DFT results

crystal; symmetry; method; remark; enthalpy of mixing ΔH_mix from the P3̄m1 end members FrLi₃S₂ and FrAg₃S₂ [meV/atom]
FrLiAg₂S₂; C2/m; WC; doubtful: it includes the strain energy of another functional's geometry; -20.85